Computed values

Q: What does r²SCAN with HSE06 band edges give for TaN on InGaAs2(001) (remark: this method failed a lab check: a barrier's change between two contacts on one III–V crystal; this method failed a lab check: a barrier's change between two nitrides or other such compounds on Si or Ge)?
A: The Schottky barrier to the conduction band is -0.03 eV and the Schottky barrier to the valence band is 0.55 eV.

Task: estimate the r²SCAN with HSE06 band edges result for amorphous Al<sub>2</sub>O<sub>3</sub> with a crystalline NbZr metal gate (remark: a learned potential made the glass; doubtful).
Answer: Schottky barrier to the valence band 4.792 eV

Q: What does r²SCAN+rVV10 give for I4/mmm WSi2(001) on Cmce P(010)?
A: The shortest distance across the interface is 2.25 angstrom and the interface dipole potential step ΔV is -0.10 eV.

Task: estimate the r²SCAN+rVV10 with HSE06 band edges result for SiO<sub>2</sub> (101) [P4<sub>1</sub>2<sub>1</sub>2]/palmierite-type Sr<sub>3</sub>V<sub>2</sub>O<sub>8</sub> (0001).
Answer: hole barrier from SiO<sub>2</sub> into Sr<sub>3</sub>V<sub>2</sub>O<sub>8</sub> -0.60 eV and electron barrier from Sr<sub>3</sub>V<sub>2</sub>O<sub>8</sub> into SiO<sub>2</sub> 1.73 eV